We ran DFT (r2SCAN) on Sr3La4O9 (R3) and found that its m* of holes parallel to the (001) plane is 3.0 m0 and its m_h* along c is 5.2 m0.